Simulation summary

At the r2SCAN+rVV10 level, rhombohedral CdZnTeSe (R3m) shows a hole eff. mass (ab plane) of 0.39 m_0 and a c-axis hole effective mass of 2.6 m_0.

At the r2SCAN level, SrCu4Zn4 (I4/m) shows an interband imaginary permittivity ε″ at 0.5 eV of 101, an interband imaginary permittivity ε″ at 0.75 eV of 56, an interband imaginary permittivity ε″ at 1 eV of 36, an interband imaginary permittivity ε″ at 1.25 eV of 25, an interband imaginary permittivity ε″ at 1.5 eV of 18 and an interband imaginary permittivity ε″ at 2 eV of 9.2.